PBEsol on HSE06 geometries gives the W_Hf–V_O complex in baddeleyite-type hafnium(IV) oxide (charge -1, spin 3/2, on the O site with 3 Hf at a mean 2.08 Å, about C1 symmetry, nucleus: Hf with 7 O at 2.07 to 2.27 Å, 3.51 Å from the atom with the most spin) a Voronoi spin population of the atom of 0.018 electrons.